{"compound": "Pt2CuIn", "space_group": "P4/mmm", "system": "+2% uniaxial strain along [100], other dimensions held", "method": "PW91", "density of states within about 0.2 eV of the Fermi energy [states/eV per atom]": 0.274}